| Compound | Space group | Theory | Result |
|---|---|---|---|
| CsTiVBr6 | No. 5 | r2SCAN+U+rVV10 | shortest Ti–Br distance 2.59 Å; shortest V–Br distance 2.63 Å; shortest Cs–Br distance 3.55 Å |
| Na3NiSc2O6 | No. 12 | r2SCAN+U | shortest Ni–O distance 1.93 Å; shortest Sc–O distance 2.09 Å; shortest Na–O distance 2.34 Å |
| ZrNiC | No. 189 | DFT (r2SCAN) | shortest Ni–C distance 2.24 Å; shortest Zr–C distance 2.40 Å |
| PdV2Se4S2 | C2/m | r2SCAN+rVV10 | shortest Pd–S distance 2.32 Å; shortest V–S distance 2.36 Å; shortest Pd–Se distance 2.45 Å; shortest V–Se distance 2.50 Å |
| CaPdAl4 | No. 63 | DFT (r2SCAN) | shortest Pd–Al distance 2.44 Å; dNN(Al–Al) 2.67 Å; shortest Ca–Al distance 3.02 Å |
| Rb2BiPuS4 | No. 10 | r2SCAN+rVV10 | shortest Pu–S distance 2.82 Å; shortest Bi–S distance 2.85 Å; shortest Rb–S distance 3.30 Å |
| AgCu7F12 | No. 204 | DFT (r2SCAN) | shortest Cu–F distance 1.97 Å; shortest Ag–F distance 2.78 Å |
| NbMoGaC | No. 164 | DFT (r2SCAN) | shortest Mo–C distance 2.12 Å; shortest Nb–C distance 2.18 Å; shortest Mo–Ga distance 2.74 Å |
| Rb2CaVCl6 | No. 225 | r2SCAN+U+rVV10 | shortest V–Cl distance 2.48 Å; shortest Ca–Cl distance 2.66 Å; shortest Rb–Cl distance 3.64 Å |
| CsCuAs | C2/m | r2SCAN+rVV10 | shortest Cu–As distance 2.31 Å; shortest Cs–Cu distance 3.51 Å |
| C15 ZrCo2 | No. 227 | DFT (r2SCAN) | dNN(Co–Co) 2.46 Å; shortest Zr–Co distance 2.88 Å |
| CaMnOsP2 | No. 119 | DFT (r2SCAN) | shortest Mn–P distance 2.36 Å; shortest Os–P distance 2.36 Å; shortest Ca–P distance 3.06 Å |
| NaLi2AsBr6 | No. 146 | r2SCAN+rVV10 | shortest As–Br distance 2.61 Å; shortest Li–Br distance 2.63 Å; shortest Na–Br distance 2.86 Å |
| Ba3CoSb2O9 | No. 164 | r2SCAN+U | shortest Sb–O distance 1.95 Å; shortest Co–O distance 2.13 Å; shortest Ba–O distance 2.86 Å |
| Ba2ReO5 | Pnma | DFT (r2SCAN) | shortest Re–O distance 1.81 Å; shortest Ba–O distance 2.64 Å |
| La3PtCu3 | No. 44 | DFT (r2SCAN) | dNN(Cu–Cu) 2.53 Å; shortest Pt–Cu distance 2.55 Å; shortest La–Pt distance 2.95 Å; shortest La–Cu distance 2.96 Å |
| Ti6AgSn | No. 187 | DFT (r2SCAN) | dNN(Ti–Ti) 2.89 Å; shortest Ti–Sn distance 2.92 Å; shortest Ti–Ag distance 2.93 Å |
| VO(HPO4)·2H2O | No. 14 | r2SCAN+U+rVV10 | shortest H–O distance 0.97 Å; shortest P–O distance 1.51 Å; shortest V–O distance 1.63 Å |
| Rb3CmP2S8 | No. 4 | r2SCAN+rVV10 | shortest P–S distance 2.01 Å; Cm–S nearest-neighbor distance 2.85 Å; shortest Rb–S distance 3.27 Å |
| Zr6ZnIn5 | No. 65 | DFT (r2SCAN) | shortest Zr–In distance 3.03 Å; shortest Zr–Zn distance 3.06 Å; dNN(In–In) 3.12 Å |
| Ag4SeF3 | I4/mmm | DFT (r2SCAN) | shortest Ag–F distance 2.30 Å; shortest Ag–Se distance 2.57 Å |
| Y4Au3In | P4/mmm | DFT (r2SCAN) | shortest Y–Au distance 3.11 Å; shortest Y–In distance 3.19 Å |
| Ti2PdAs2 | No. 194 | DFT (r2SCAN) | shortest Pd–As distance 2.32 Å; shortest Ti–As distance 2.64 Å |
| C10H8Br2Cl2CuN2 | No. 14 | r2SCAN+rVV10 | shortest H–C distance 1.08 Å; shortest N–C distance 1.34 Å; dNN(C–C) 1.39 Å; shortest C–Br distance 1.89 Å; shortest N–Cu distance 1.99 Å; shortest Cu–Cl distance 2.30 Å |